Calculated properties

## HgCu2SiS3Te [Cm]
B1WC results
theoretical widest DOS gap near the Fermi level E_F: 1.305 eV
theoretical occupied-unoccupied gap: 1.305 eV